r2SCAN gives fcc Rh Σ9 (114)[1-10] symmetrical tilt grain boundary with Co impurity (one Rh atom replaced by solute per 1.23 nm² of GB, 1.7 Å from the boundary plane) (remark: this method missed its lab check) a dopant or impurity segregation energy, bulk Rh substitutional site as zero (negative if trapped) of -0.19 eV.

r2SCAN gives interfacial Ti in the Rh(111)/N-TiN(111) coincidence interface (N-terminated TiN) (solute replacing the most compressed Rh atom, one per 1.00 nm², 16:13 surface-cell coincidence, 13.9° rotation, strain on TiN -0.4% and -0.4%) (remark: not checked against measurements; an idealized interface, with no sites tried inside the TiN) a dopant or impurity segregation energy, bulk Rh substitutional site as zero (negative if trapped) of -0.88 eV.